Calculated properties

Ti2ZrHfSi2Ge2 in Pm, #6, (100) in-plane biaxial strain of -3% | r²SCAN | cell volume per atom 16.1 Å³ per atom
Ga4SbP3As2 in Cm | PBEsol | lattice parameter a 12.75 Å | unit-cell parameter b 3.949 Å | unit-cell parameter c 10.33 Å | mass density 4.706 g/cm³ | average nearest-neighbour interatomic distance 2.410 Å | β (conventional cell) 119.2 degrees
PtRb2H6 in Fm-3m, #225, in the unit cell of Cs2PtH6 | RPBE | computed lowest direct bandgap 4.311 eV
Ag3IrN in Pm-3m, #221 | r²SCAN (remark: doubtful) | net magnetic moment μ 0.14 μB/atom
Nb3Al4C6 in R-3m, #166 | TPSS | computed E_gap 0.00 eV
double perovskite Cs2AgInBr6 in Fm-3m | PBE+D3(BJ) | cell volume per atom 33.9 Å³ per atom
Ba2SrTi3O9 in P3m1, +0.75% biaxial strain in the (001) plane | PBE (remark: doubtful: the cells may differ in a second way, such as a distortion that only some of them made, so their differences needn't come from the stated change) | cell volume per atom 13.3 Å³ per atom
YInAl2O6 in R32 | LDA | computed E_gap 2.09 eV
PbWSi2O8 in Pm, #6 | r²SCAN (remark: doubtful) | electron band mass 1.61 m_0
Bi2Sb4Te9 in P-3m1, #164, (0001) in-plane biaxial strain of -4.5% | PET-MAD-S 1.6+D3(BJ) (machine-learned potential) | energy difference ΔE with respect to the unstrained lattice 28.33 meV per atom | average in-plane normal stress (+ tensile, − compressive) -3.185 GPa
Mg2AsCl in R3m, #160 | PET-OMAD-S+D3(BJ) (machine-learned potential) (remark: doubtful: it relaxed to a cell whose proportions differ from the given one's by over 8%) | polycrystalline shear modulus in the Voigt-Reuss-Hill approximation 7.82 GPa | Young's modulus (Voigt–Reuss–Hill average) 21.69 GPa | elastic modulus C11 78.91 GPa | elastic modulus C12 50.01 GPa | elastic modulus C13 17.89 GPa | elastic modulus C33 25.01 GPa
CsCl-type RuTi, (110) in-plane biaxial strain of -0.8% | PBEsol (remark: without LO-TO splitting) | highest Γ-point phonon frequency 238 cm⁻¹